DFT results

PtRuFeV [No. 47] | DFT (r2SCAN) | B0 211 GPa
SnInIr [No. 216] | DFT (r2SCAN) | B0 126 GPa